DFT results

According to PBEsol, monoclinic TiZrC (C2/m) has a mean density of states in a window of roughly ±0.2 eV centred on EF of 0.609 states/eV per atom.

At the r2SCAN+rVV10 level, the (10-10) surface of FeAl6Ge2 (P-62m) (5.8 Å film) shows a WF of 4.2 eV.

According to MS0, monoclinic CrNb5CN5 (Pm) (remark: not the ground state) has a mean density of states in a window of roughly ±0.4 eV centred on EF of 0.366 states/eV per atom, a spin polarisation near the Fermi level of 2.69 % and a highest spin magnetic moment among all atomic sites of 2.812 Bohr magnetons.

At the r2SCAN+D4 level, orthorhombic In2Al2Cu2Ag (Amm2) shows a mean density of states in a window of roughly ±0.4 eV centred on EF of 0.342 states/eV per atom.